When TiWTaC$_{3}$ (P3m1, no. 156) is calculated with DFT (PBEsol), the mean atomic volume is 10.3 Å3/atom.

We ran PET-MAD-S 1.6 (machine-learned potential) on Vac$_{Bi}$[0] in GeBiSbSe$_{4}$ (R3m, no. 160) (vs. pure elements, 28 atoms/cell) (remark: doubtful: it includes the strain energy of another functional's geometry) and found that its formation enthalpy is 1.43 eV.

We ran DFT (PBEsol) on F$_{O}$ (next to 2 Hf) in PbSrHfTiO$_{6}$ (Pmm2, no. 25) (8.33% F-doped) and found that its calculated widest band gap in the vicinity of the Fermi level is 2.887 eV and its calculated HOMO-LUMO gap is 0.000 eV.

We ran MACE-MPA-0 (machine-learned potential) on Tc$_{3}$Ni (Pm$\bar{3}$m, no. 221) and found that its mean atomic volume is 13.5 Å3/atom.